Computed values

compound; system; theory; remark; result
Σ59 (553)[1-10] symmetric tilt grain boundary in fcc Al; -; PBEsol + Landauer transport; the same calculation in r2SCAN missed its lab check; "areal resistance 0.322 fΩ m²; mean reflection coefficient for electrons 32.0 %; areal Landauer conductance 0.9949 ×10¹⁵ S/m²"
fcc Ir(111) / L12 Al3Sc(111) junction; bottom layer named first, 13:3 surface-cell coincidence, residual strain ≤ 1.1%, close-packed rows at 16° to those of the preceding crystal; PBEsol+SOC + Landauer transport; "the same calculation in r2SCAN missed its lab check on sharp joins of pure metals; an idealized interface"; "areal resistance 1.51 fΩ m²; mean electron reflectivity seen from the lower Ir 79.2 %; R̄ for electrons incident from the upper Al3Sc 32.4 %; areal Landauer conductance 0.3692 ×10¹⁵ S/m²"
Pd3Si-terminated Fe2P-type Pd2Si(0001) / 2.8 O atoms per nm² / Pd3Si2-terminated Fe2P-type Pd2Si(0001) junction; stack order bottom → top, close-packed atomic rows parallel, both electrodes aligned; LAK + Landauer transport; "the same calculation in r2SCAN missed its lab check on sharp joins of pure metals; an idealized interface; may not be converged; a lower structure may exist"; "areal resistance 1.99 fΩ m²; mean reflection coefficient for electrons 48.8 %; areal Landauer conductance 0.2451 ×10¹⁵ S/m²"
fcc Cu(111)/O/hcp Ru(0001) interface (6.8 interlayer atoms/nm²); bottom layer named first, 13:12 surface-cell coincidence, residual strain ≤ 1.4%, close-packed rows at 16° to those of the preceding crystal; PBEsol + Landauer transport; "the same calculation in r2SCAN missed its lab check on sharp joins of pure metals; an idealized interface; a lower structure may exist"; "areal resistance 1.30 fΩ m²; mean electron reflectivity seen from the lower Cu 55.9 %; mean probability of electron backscattering into the upper Ru for incidence from that side 71.5 %; areal Landauer conductance 0.4894 ×10¹⁵ S/m²"
asymmetric 22.6° grain boundary (13 -11 3)/(7 13 -9) (Σ13) in fcc Ir; -; LAK + Landauer transport; the same calculation in r2SCAN missed its lab check; "areal resistance 0.579 fΩ m²; mean reflection coefficient for electrons arriving from the (13 -11 3) grain 53.5 %; mean reflection coefficient for electrons arriving from the (7 13 -9) grain 52.5 %; areal Landauer conductance 0.9153 ×10¹⁵ S/m²"
the C54 TiSi2(001) / 7 atomic planes of N-terminated rock-salt TiN(111) / bcc Mo(110) junction; listed from the bottom up, matched at 7:18:20 surface cells, strained by up to 3.1%, each crystal's close-packed rows turned from the last one's by 15° then 0°, with a the shortest axis and c the longest; LAK + Landauer transport; "the same calculation in r2SCAN missed its lab check on sharp joins of pure metals; an idealized interface; may not be converged; a lower structure may exist"; "areal resistance 3.95 fΩ m²; mode-averaged reflection probability of electrons injected from the bottom TiSi2 electrode 64.2 %; mean probability of electron backscattering into the upper Mo for incidence from that side 83.3 %; areal Landauer conductance 0.1868 ×10¹⁵ S/m²"
twin boundary on the (43-71) plane of hcp Ru; -; PBEsol + Landauer transport; the same calculation in r2SCAN missed its lab check; "areal resistance 0.400 fΩ m²; mean reflection coefficient for electrons 37.2 %; areal Landauer conductance 0.9298 ×10¹⁵ S/m²"
twin boundary on the (41-54) plane of WC-type MoP; -; LAK + Landauer transport; the same calculation in r2SCAN missed its lab check on pure metals' clean boundaries; "areal resistance 1.73 fΩ m²; mean reflection coefficient for electrons 53.2 %; areal Landauer conductance 0.3082 ×10¹⁵ S/m²"